Calculated properties

| Formula | System | Theory | Remark | log10 γ (reaction probability per gas-phase collision with the surface, no blocking by the layer, 300 °C) |
|---|---|---|---|---|
| reaction MoCp(CO)2(NO)* → MoCp(CO)2* + NO* on Mo(110) precovered with 1.7 (Cp) per nm² | 1.75 nm² cell | harmonic transition-state theory on r²SCAN+rVV10//rev-vdW-DF2 | the same calculation in rev-vdW-DF2 missed its lab check on clean surfaces' barriers; the barrier may be too high, as the path starts above the reactants' lowest state; may be too fast, as any rise to the separated fragments isn't counted | 0.0 |
| reaction Ru(cymene)(chd)* → Ru(cyclo[C(C(CH3)2)CHCHC(CH3)CHCH])(chd)* + H* on Ru(0001) precovered with 3.8 NH per nm² | 1.59 nm² cell, chd: 1,3-cyclohexadiene, cymene: p-cymene | harmonic transition-state theory on rev-vdW-DF2 | this method missed its lab check on clean surfaces' barriers; the barrier may be too high, as the path starts above the reactants' lowest state; any barrier to entering the layer is left out; may be too fast, as any rise to the separated fragments isn't counted | -0.1 |